Relaxed structures from a DFT study of Zn on Hf's site near the interface of amorphous HfO2 on amorphous InGa3Zn2O8

They can include metastable forms and reference structures, such as a clean host or a free molecule. Learned potentials proposed many of the starting structures, and made any amorphous part.

A periodic cell (Ga60Hf79In20O320Zn41, charge -1, net moment 1 μB), relaxed in HSE06:
520
Lattice="11 11 0 -11 11 0 0 0 25.96" pbc="T T T"
O 8.252 12.361 0.001
Ga 0.864 4.846 0.157
Ga 0.894 15.862 0.161
O 0.693 1.327 0.375
O 5.792 8.811 0.364
O 0.655 12.271 0.412
Ga -9.245 9.255 0.491
Ga 1.752 9.387 0.546
O 4.18 11.06 0.646
O 0.625 18.828 0.595
O 4.514 5.717 0.715
O -6.744 10.963 0.657
O 4.44 16.726 0.709
O -0.877 16.746 0.835
O -0.704 5.847 0.908
O 0.338 8.188 0.918
O -7.576 8.435 0.893
O 3.285 8.37 0.87
Zn -6.241 12.851 1.004
Zn 4.763 12.901 0.998
In -1.231 2.457 1.115
In -1.24 13.365 1.134
O 7.844 9.839 1.345
O -3.269 9.896 1.289
O 1.819 5.512 1.642
Zn 7.202 7.899 1.603
O -3.847 5.838 1.683
Zn -3.697 11.779 1.706
Zn 7.354 11.765 1.668
O 1.73 16.466 1.705
O -3.776 16.861 1.734
Zn -3.971 7.938 1.753
In -1.126 20.839 1.839
In -1.213 9.714 1.87
Ga 4.674 9.666 1.865
O -9.97 10.288 1.902
O 1.081 10.354 2.004
Zn -5.275 15.569 2.045
Zn 5.635 15.614 2.05
Ga -6.543 9.734 2.077
Ga -9.59 12.257 2.122
O -4.801 13.58 2.144
O 6.162 13.687 2.132
Ga 1.441 12.25 2.157
O -7.852 12.998 2.186
O 3.157 13.037 2.215
Ga 0.307 17.824 2.224
Ga 0.503 6.773 2.256
O 0.587 3.011 2.372
O -2.052 7.706 2.382
O 0.566 13.921 2.435
In 3.337 17.762 2.414
O -1.523 18.765 2.419
Ga -2.135 5.643 2.549
In 3.465 6.744 2.474
O -1.658 11.78 2.468
O 9.37 11.87 2.48
Ga -2.099 16.462 2.548
O -2.09 3.752 2.55
O -2.153 14.604 2.569
Zn 2.615 3.822 2.679
Zn 2.608 14.84 2.695
O -5.843 8.036 2.846
O 5.203 7.968 2.868
O 5.884 11.034 2.866
O -5.236 11.003 2.974
O 1.726 7.819 3.149
O 1.6 18.839 3.106
O 3.511 10.094 3.345
O 4.221 4.865 3.354
O 4.179 15.96 3.365
O -0.412 5.785 3.53
O -7.689 10.135 3.467
O -0.412 16.637 3.497
Zn 4.105 11.938 3.641
Zn -3.502 13.771 3.647
Zn 7.494 13.921 3.553
Ga -9.531 9.632 3.738
Ga 1.722 9.635 3.694
Zn -6.965 11.973 3.699
Ga 0.142 4.059 3.856
Ga 0.199 14.982 3.914
O -0.864 9.615 4.024
O -9.823 11.747 4.046
O 1.216 11.673 4.108
O -0.681 20.705 4.069
O -2.826 6.018 4.33
O -2.791 17.05 4.283
Ga 6.785 10.618 4.394
O 1.88 4.215 4.547
In -2.043 7.946 4.527
Ga -4.277 10.617 4.474
In -0.906 11.729 4.494
In 10.083 11.821 4.511
In -1.898 18.951 4.488
O 7.138 8.857 4.623
O 1.917 15.192 4.609
Ga -5.645 7.838 4.694
Ga 5.484 7.857 4.676
O -3.994 8.845 4.71
O 3.427 6.82 4.909
O -2.993 11.941 4.932
O 8.02 11.944 4.934
O 3.406 17.915 4.888
O -0.752 2.966 5.031
Ga 3.44 4.993 5.148
O -0.722 13.883 5.062
O -4.387 14.559 5.114
O 6.595 14.551 5.09
O 3.733 12.864 5.248
Ga 3.447 16.069 5.158
O -7.299 12.935 5.275
O 1.651 9.269 5.544
Ga -3.766 16.191 5.536
Ga -3.82 5.179 5.567
O 1.605 20.309 5.601
O -5.163 6.407 5.714
O 5.909 6.428 5.706
O 5.863 11.162 5.902
O -5.133 11.224 5.984
In -9.094 12.253 6.001
In 1.922 12.267 6.002
Ga 2.757 7.968 6.13
Zn 5.047 13.893 6.134
Zn -5.921 13.887 6.175
Ga 2.73 19.029 6.16
O 4.568 8.66 6.308
O -6.458 8.679 6.355
O -1.293 7.899 6.467
O -1.257 18.88 6.457
O -0.181 0.359 6.575
Zn 0.016 9.313 6.601
O -0.204 11.3 6.557
Ga 7.381 12.053 6.717
Zn -0.016 20.35 6.668
Ga -0.537 3.413 6.792
O 4.07 4.5 6.834
Ga -3.544 12.086 6.763
Ga -0.55 14.354 6.82
O 4.054 15.506 6.83
Ga -6.27 10.37 7.11
Ga 4.715 10.356 7.059
O 1.083 2.676 7.286
O -3.073 5.196 7.277
O -0.462 5.155 7.294
O 1.059 13.606 7.34
O -0.465 16.103 7.306
O -3.056 16.18 7.271
Zn -5.355 7.24 7.407
Zn 5.645 7.221 7.396
O -7.977 11.008 7.385
O 3.016 11.001 7.378
O 6.302 13.295 7.544
O -1.896 2.365 7.575
Ga -1.871 6.598 7.618
O -4.672 13.3 7.584
O -1.914 13.293 7.59
Ga -1.882 17.599 7.616
O 2.024 7.436 7.726
O 2.031 18.406 7.73
O -2.705 10.739 7.795
O 8.291 10.769 7.755
O 7.386 7.651 8.217
Ga -1.08 11.59 8.208
Ga 9.875 11.688 8.172
Zn 0.92 5.893 8.297
O -3.624 7.641 8.251
Zn 0.914 16.873 8.284
O -5.24 10.381 8.615
O 5.76 10.416 8.557
In -3.32 3.597 8.65
O 0.386 9.824 8.657
In -3.305 14.595 8.679
O 0.412 20.786 8.655
Ga 4.223 4.667 8.76
Ga 7.419 9.425 8.816
Ga 4.215 15.668 8.762
O -6.467 6.647 8.889
O 4.536 6.652 8.879
Ga -3.566 9.41 8.866
Ga -8.807 10.333 8.889
Ga 2.184 10.347 8.89
Zn 1.786 2.661 9.001
Zn 1.778 13.651 9.046
O -0.807 6.899 9.215
Zn -5.516 12.522 9.19
Zn 5.443 12.534 9.169
O -7.222 13.884 9.166
O 3.77 13.887 9.178
O -0.815 17.883 9.21
Ga 2.84 7.393 9.456
Ga 2.835 18.381 9.463
O 2.363 5.482 9.619
O -7.561 9.169 9.593
O 3.442 9.18 9.565
O -4.978 15.64 9.553
O 6.02 15.639 9.558
O 2.355 16.463 9.617
O -9.047 11.782 9.95
Ga -0.279 8.693 10.003
O 1.955 11.771 9.993
O -1.103 11.978 10.039
O 9.881 11.997 10.004
Ga -0.293 19.684 9.993
O -2.049 9.312 10.139
O 8.927 9.329 10.085
O -3.822 13.059 10.117
O 7.154 13.072 10.07
In 6.314 6.648 10.178
In -4.677 6.653 10.181
O -2.132 4.172 10.432
O 6.388 8.853 10.45
O -4.572 8.852 10.504
O -2.143 15.164 10.453
O 1.324 7.862 10.618
O 1.312 18.823 10.613
O 1.122 3.161 10.731
Ga -1.449 5.881 10.684
Ga -6.151 9.886 10.679
Ga 4.827 9.896 10.669
Ga -1.459 16.871 10.687
O -6.177 11.705 10.776
O 4.807 11.713 10.775
O 1.117 14.149 10.782
Ga -2.682 11.954 11.041
Ga 8.296 11.974 10.993
Zn -10.535 11.458 11.082
Zn 0.473 11.461 11.146
O -2.862 6.861 11.182
In -7.689 13.007 11.193
In 3.299 13.009 11.241
O -2.865 17.878 11.156
Ga 1.841 4.796 11.414
Ga 1.825 15.816 11.413
Zn 7.232 14.511 11.526
Ga 7.92 8.853 11.625
Zn -3.759 14.491 11.572
O 3.538 4.027 11.716
O -0.017 5.352 11.689
Ga -3.039 8.817 11.694
O 3.511 15.03 11.733
O -0.047 16.327 11.717
O 0.063 20.606 11.836
O -5.919 6.687 11.857
O 5.079 6.674 11.858
O 0.094 9.632 11.908
In -0.726 3.189 12.023
In -0.726 14.176 12.085
O -3.258 10.697 12.248
O 7.671 10.724 12.172
O -6.497 9.38 12.393
O 4.445 9.377 12.371
Ga 1.123 8.066 12.516
O -2.636 13.123 12.53
O 8.354 13.135 12.481
Ga 4.721 16.077 12.531
Ga 1.107 19.048 12.498
Ga 4.728 5.068 12.553
O -0.013 1.334 12.747
O -0.023 12.309 12.836
O 2.09 17.338 12.832
O 2.116 6.365 12.851
O -8.181 11.961 12.907
O 2.8 12.011 12.987
O 6.231 15.141 12.955
O -4.755 15.152 12.994
Zn -5.307 8.075 13.18
Zn 5.649 8.082 13.16
O 1.278 3.744 13.302
O 7.543 8.305 13.301
O -0.414 7.411 13.422
O -3.404 8.252 13.378
Zn 10.408 10.493 13.423
O 1.234 14.713 13.366
O -0.428 18.396 13.434
Zn -0.602 10.476 13.508
Zn -7.566 10.236 13.637
Zn 3.446 10.263 13.646
O -1.297 4.243 13.805
Hf 0.267 5.534 13.88
O -1.334 15.242 13.86
Hf 0.256 16.513 13.914
Hf 1.553 1.939 14.079
O 2.074 8.659 14.103
Hf -3.56 11.817 14.134
Hf 7.415 11.839 14.065
O 2.072 19.649 14.052
Hf 1.511 12.94 14.18
O 4.334 5.268 14.407
O 4.335 16.283 14.38
Zn -2.093 18.58 14.417
Zn -2.084 7.452 14.532
Hf 3.18 6.942 14.721
O 8.959 10.736 14.677
O -5.254 13.051 14.739
O 5.701 13.05 14.686
Hf 3.184 17.97 14.691
O -2.02 10.727 14.79
O -6.078 7.971 14.964
O 4.92 7.977 14.96
O -10.363 10.952 14.957
Hf 5.785 15.049 15.026
O 0.612 11 15.147
Hf -5.203 15.046 15.067
O -4.846 10.631 15.278
O 6.14 10.647 15.252
O 8.43 13.177 15.313
O 1.674 5.679 15.384
O -2.542 13.153 15.407
O 1.732 16.661 15.362
O -7.68 10.578 15.545
O -8 13.403 15.492
O -3.638 5.091 15.597
O -0.894 5.949 15.642
O 3.344 10.579 15.555
O 2.953 13.405 15.574
O 0.329 2.336 15.675
O -3.607 16.067 15.655
O -0.789 16.867 15.711
Hf -1.83 4.095 15.821
O 0.254 13.462 15.808
Hf -1.812 15.1 15.889
O -3.021 18.966 16.036
Hf 9.962 11.922 16.057
Hf -6.384 11.991 16.129
Hf 4.629 12.013 16.118
O -3.034 7.89 16.162
Hf 1.59 9.486 16.168
Hf -9.494 9.559 16.169
Hf -1.05 11.921 16.185
Hf -4.826 8.859 16.435
Hf 6.186 8.888 16.402
O 2.717 7.69 16.601
O 2.671 18.706 16.577
O 0.03 19.111 16.596
O 0.019 8.132 16.709
O 5.434 14.918 16.999
O -5.553 14.97 17.047
Hf 1.832 3.003 17.129
O -0.04 4.113 17.113
Hf 0.692 6.207 17.106
Hf 0.853 17.314 17.061
O 10.367 10.398 17.284
Hf 1.872 13.987 17.259
O -0.004 15.113 17.31
O -5.521 7.191 17.544
O 5.517 7.186 17.527
O -0.873 10.396 17.519
O -5.009 12.209 17.617
O 5.965 12.194 17.612
Hf -1.813 19.523 17.625
O -2.566 4.229 17.719
Hf -1.853 8.492 17.748
Hf -4.14 5.625 17.787
O 7.602 9.786 17.814
O -2.548 15.278 17.82
Hf -4.117 16.649 17.837
O -1.494 1.729 17.874
O -6.04 9.722 17.918
O -3.498 9.681 17.902
O 5.018 9.677 17.945
O 2.237 10.018 17.91
O -8.783 10.05 17.912
O -7.448 12.909 17.881
O 3.538 12.882 17.933
O 2.191 4.829 18.004
O -1.465 12.847 17.986
O 2.273 15.835 18.024
O 1.102 1.717 18.446
Hf -7.338 8.12 18.432
Hf 3.705 8.061 18.434
O 1.095 12.625 18.515
O -2.693 17.938 18.558
O -2.744 6.821 18.672
Hf -5.669 13.832 18.801
Hf 5.315 13.832 18.797
O -0.211 16.68 18.752
Hf -0.961 3.538 18.907
O -0.24 5.741 18.931
O 1.608 18.501 18.921
O 1.663 7.476 18.989
Hf -1.037 14.632 19.093
Hf -4.569 10.925 19.222
Hf 6.455 10.916 19.223
Hf 10.12 11.21 19.202
Hf -0.877 11.383 19.297
Hf 2.724 11.442 19.331
Hf -8.28 11.501 19.304
O 6.047 15.79 19.388
O -0.803 19.947 19.359
O -0.864 8.408 19.545
O -4.867 15.772 19.457
O 3.834 6.403 19.644
O 3.799 17.503 19.696
O -4.033 13.111 19.821
O 6.934 13.101 19.808
Hf 1.754 5.568 19.918
Hf 1.751 16.632 19.925
O -6.324 11.919 19.977
O 4.678 11.892 19.995
O -7.726 9.406 20.093
O 3.309 9.385 20.09
O -2.617 10.78 20.115
O 0.828 10.722 20.191
O 8.351 10.799 20.157
O -10.133 10.86 20.22
O 0.732 3.818 20.279
O -2.121 4.448 20.287
O 0.771 14.839 20.267
Zn -1.621 17.509 20.254
O -1.061 1.938 20.381
Hf -1.544 6.444 20.443
O 4.236 14.408 20.435
Hf 0.963 8.717 20.517
O -1.076 13.018 20.541
O -6.734 14.409 20.455
Hf 0.914 19.784 20.516
O -2.034 15.546 20.592
O 6.186 9.644 20.876
O -4.851 9.721 20.914
O -8.568 12.634 21.098
O 2.407 12.557 21.127
Hf 4.712 5.296 21.164
Hf 4.72 16.315 21.157
O 0.38 17.787 21.163
O 0.397 6.745 21.284
O -2.932 7.644 21.324
Hf 7.587 14.237 21.321
Hf -3.443 14.278 21.349
O -2.738 18.567 21.443
Hf 0.58 2.17 21.488
Hf 0.628 13.275 21.565
O 2.651 5.55 21.732
O 2.628 16.538 21.726
Hf 4.405 9.059 21.846
Hf 8.189 9.54 21.778
Hf -2.9 9.594 21.794
Hf -6.634 9.018 21.865
O -0.719 9.42 21.928
O -0.652 20.513 21.868
O -4.385 4.892 21.96
O -5.715 7.155 22.016
O 5.242 7.157 21.965
Hf -6.77 12.994 22.034
Hf 4.245 12.987 22.002
O -4.37 15.93 22.026
O 2.291 8.401 22.117
O 2.276 19.412 22.142
O -1.894 5.669 22.495
O -6.753 10.944 22.523
O 4.321 10.95 22.526
O 6.238 13.118 22.543
O -4.771 13.145 22.563
O -2.277 2.721 22.91
O 4.232 14.949 22.881
O -6.744 14.978 22.931
Hf -3.901 17.742 22.884
Hf -3.781 6.659 22.951
O -2.352 13.857 23.01
Hf 1.586 17.728 23.036
O 0.48 3.408 23.079
Hf 1.643 6.748 23.066
O 0.483 0.903 23.221
O 0.435 11.909 23.238
O 0.521 14.424 23.159
O -3.853 8.706 23.449
O 7.038 8.713 23.433
O -2.334 10.73 23.448
O 8.729 10.566 23.523
Hf -0.337 10.12 23.725
Hf -1.304 4.285 23.807
O -2.12 17.064 23.788
O 0.213 19.108 23.849
Hf -0.232 21.095 23.75
O 0.392 8.194 24
O -6.741 8.9 24.004
O 4.235 8.886 23.986
O -7.82 12.681 24.023
O 3.213 12.665 24.005
Hf -1.286 15.246 24.021
O 3.1 17.333 24.35
O 3.108 6.348 24.41
Hf 7.099 13.148 24.447
O 0.302 5.764 24.47
O -5.21 5.938 24.476
O 5.869 6.082 24.535
Hf -3.917 13.217 24.488
O 0.354 16.712 24.503
Hf 1.284 2.168 24.648
Hf -7.072 10.824 24.559
Hf 4.006 10.827 24.574
O -2.573 6.691 24.745
O -4.93 11.309 24.714
Hf 1.33 13.083 24.705
Hf 4.144 4.496 24.821
O 6.178 11.229 24.767
Hf 4.132 15.46 24.76
O -9.101 10.215 24.904
O 1.93 10.323 24.95
O -2.959 3.936 24.969
Hf -3.501 9.92 25.119
Hf 7.617 9.744 25.169
O -2.931 14.904 25.235
Hf -6.395 7.422 25.343
Hf -0.94 18.303 25.32
O 2.338 3.821 25.447
Hf -0.818 7.337 25.37
Hf 4.572 7.48 25.388
O -1.423 9.387 25.425
O -5.597 14.006 25.433
O 5.428 13.983 25.374
O -0.31 3.476 25.511
O 2.347 14.77 25.482
O -0.275 14.408 25.573
O -1.17 20.532 25.554
O -2.917 18.632 25.68
Zn -3.751 5.463 25.785
Zn -3.599 16.641 25.756
O -2.782 12.247 25.891
O -4.771 8.402 25.952
